a shorted capacitor of polar (Pca21) Hf0.5Zr0.5O2 (001) between Mo(110) electrodes, 8 cation planes thick, ordered alloy, bcc Mo strained to fit the film, abrupt single-domain model, polarization counted from cubic fluorite, with 1 O removed for each outermost cation at its top interface, polarized toward the top interface, at the interface that the polarization points away from by r2SCAN+rVV10 (remark: not checked against measurements) => 2D density of O(film)···Mo(electrode) close contacts 18.9 per nm², d$_{min}$(O_film–Mo_electrode) 2.08 angstrom, average O(film)–Mo(electrode) contact distance 2.19 angstrom, 2D density of Zr(film)···Mo(electrode) close contacts 13.9 per nm², d$_{min}$(Zr_film–Mo_electrode) 2.92 angstrom, average Zr(film)–Mo(electrode) contact distance 3.37 angstrom
SnS-type monolayer SnS, -4% in-plane biaxial strain, relaxed starting from a polar phase by r2SCAN+rVV10 (remark: not checked against measurements) => 2D stress in the armchair direction (tensile positive) -1.25 N/m, σ_2D along the zigzag direction (tensile > 0) -2.51 N/m
TiSi$_2$ in No. 70, C54 structure, axes b < a < c, in compression along [010], other stresses relaxed by r²SCAN => frequency of the softest non-translational phonon mode in a small supercell under 8% compressive strain (negative values denote imaginary modes) 4.22 THz, frequency of the softest non-translational phonon mode in a small supercell under 12% compressive strain (negative values denote imaginary modes) 3.18 THz
near-interface dangling-bond defect on a C atom bonded to three Si atoms, in SiO$_2$ on the polar (0001)/(000-1) surfaces of 4H-SiC, 0.8 Å into the 4H-SiC from interface 2, the C face, (000-1), of 4H-SiC against SiO2, total charge 0, reaction: C-H + H′2 → C-H′ + HH′ by HSE06 + transition-state theory with a kT/h prefactor (remark: one path at one site in one model; this method missed its lab check) => log10 of the zero-point-energy-corrected forward reaction frequency in Hz (s⁻¹) at 125 °C -32.5, log10 of the zero-point-energy-corrected forward reaction frequency in Hz (s⁻¹) at 400 °C -13.7, base-10 logarithm of the reverse rate constant (s⁻¹) including zero-point energy at 125 °C -32.5, base-10 logarithm of the reverse rate constant (s⁻¹) including zero-point energy at 400 °C -13.7
amorphous phase of In-Ga-Zn-O with 1:2:1 cation stoichiometry, O atom (bonded to 3 Ga at 1.82 to 2.00 Å), defect-free quenched configuration #3 by HSE06 on r2SCAN geometries (remark: such values missed their lab check; a learned potential made the glass) => NQCC C_Q for ¹⁷O 5.73 MHz
bixbyite In$_2$O$_3$ in No. 206, Na dopant on an In site, charge -1, spin 1/2, on the In site with 6 O at a mean 2.18 Å, about C1 symmetry, nucleus: In with 6 O at 2.15 to 2.22 Å, 4.54 Å from the atom with the most spin by DD-PBE0 on HSE06 geometries (remark: this charge is never the stable one; the isotropic part lacks core polarization) => ¹¹⁵In isotropic hyperfine constant -29.9 MHz, ¹¹⁵In anisotropic HF coupling A$_{aniso}$ (A∥ = A$_{iso}$ + 2A_aniso) 1.24 MHz
amorphous phase of In-Ga-Zn-O with 2:1:2 cation stoichiometry, Ga atom (bonded to 5 O; 3.61 Å from the defect) at an O vacancy (charge 0; the missing O was bonded to 1 In, 1 Ga and 1 Zn; nearest metals Ga at 1.6 Å, Zn at 1.6 Å, In at 2.0 Å, In at 3.5 Å and Ga at 3.6 Å) by LAK on r2SCAN geometries (remark: such values missed their lab check; a learned potential made the glass) => ⁷¹Ga NMR quadrupolar coupling parameter C_Q 12.9 MHz
low-cristobalite SiO$_2$ (101) facet terminated by single silanols at 4.9/nm², Si atom (in a molecule with no bond to the surface; bonded to N and 3 C) of intact adsorbed SiMe3(NEt2), coverage = 0.61/nm2 by PBEsol ΔSCF on r2SCAN+rVV10 geometries (remark: its lab check passed, but had no case like this) => Si 2p3/2 binding energy (referenced to the vacuum level of the adsorbate-free surface, calibrated to one measured line) 105.91 eV, binding energy offset of the silicon 2p3/2 photoemission peak from the substrate's own peak -2.49 eV
Co(CO)$_3$(NO) adsorbed on the clean Si-Co-Si-terminated CoSi$_2$(111) surface, undissociated, 0.91 molecules/nm² by rev-vdW-DF2 (remark: not checked against measurements; at best metastable, as a reacted form is lower in r2SCAN+rVV10) => binding energy to the surface (negative if bound) -1.43 eV
gas-phase oxidative addition Ru(tmm)(CO)2 + SiH2Cl2 → Ru(SiH2Cl)(tmm)Cl(CO)2, tmm: trimethylenemethane by transition-state theory with Eckart tunneling on PBE0-D3(BJ)//ωB97X-D3(BJ) (remark: the same calculation in ωB97M-V missed its lab check on rates; overstated, as the saddle lies below the reactants; may be far slower at low pressure; the pair may be trapped as a complex) => log10 of the bimolecular rate constant in cm³/(molecule·s) at 100 °C (high-pressure limit) -13.5, log10 of the bimolecular rate constant in cm³/(molecule·s) at 200 °C (high-pressure limit) -14.0, log10 of the bimolecular rate constant in cm³/(molecule·s) at 300 °C (high-pressure limit) -14.3, log10 of the bimolecular rate constant in cm³/(molecule·s) at 400 °C (high-pressure limit) -14.5
gas-phase dissociative ionization e⁻ + Rh(MeCp)(cod) → Rh(cod)⁺ + MeCp + 2 e⁻, cod: 1,5-cyclooctadiene by B2GP-PLYP-D3(BJ)//ωB97X-D3(BJ) (remark: not checked against measurements) => minimum energy thermochemically required for the reaction at 0 K 10.25 eV
amorphous gallium-zinc oxide (5:1 Ga:Zn), Ga atom (bonded to 4 O at 1.79 to 1.92 Å), defect-free quenched configuration #2 by LAK on r2SCAN geometries (remark: such values missed their lab check; a learned potential made the glass) => ⁷¹Ga NMR quadrupolar coupling parameter C_Q 23.6 MHz
ZrAl3-type Pd$_3$In, r2SCAN-optimized geometry by r2SCAN + spin-orbit coupling => ρλ along the a axis at constant λ 29.3 ×10⁻¹⁶ Ω m², resistivity–mean free path product for transport along c, constant-λ approximation 35.2 ×10⁻¹⁶ Ω m², ρλ product (constant mean free path, from the direction-averaged conductivity) 31.0 ×10⁻¹⁶ Ω m²
gas-phase DI channel e⁻ + MoO(NH$_2$) → 2e⁻ + Mo(NH$_2$)⁺ + O by B2GP-PLYP-D3(BJ)//ωB97X-D3(BJ) (remark: not checked against measurements) => minimum energy thermochemically required for the reaction at 0 K 13.48 eV
Rh(100) surface carrying 10.5 adsorbed oxygen atoms per nm², with no termination before adsorption, reaction 1/2 O2(g) → O(surface), surface area of 1.15 nm² per cell by r2SCAN+rVV10 (remark: this method missed its lab check; a rebuilt layer, which a real surface needn't reach; its electronic state is in doubt) => average ΔE of reaction over the coverage range from zero to the present coverage -1.95 eV, average ΔE of reaction over the coverage range from 7.0 per nm² to the present coverage -1.53 eV
Si(100)-(2×1), with one OH and one H on each dimer, and every OH on the same side of the row, etch step (*Si)2(*SiH)Si(OH) + H2O(g) + H2O(g) → (*Si)2Si(OH)2 + *SiH2 + H2O(g) (H2O breaking the Si-Si dimer bond, with a second H2O as the proton's relay), 1.18 nm² cell by ωB97M-V//r2SCAN+rVV10 with a CCSD(T) cluster correction (remark: not checked against measurements) => E$_{coads}$ of both molecules before reaction (negative if bound) -1.25 eV, energy change of reaction, separated reactants to products after desorption -1.08 eV, reaction energy from the separated reactants to the adsorbed products, before desorption -1.40 eV, E$_{des}$ of the gaseous product 0.31 eV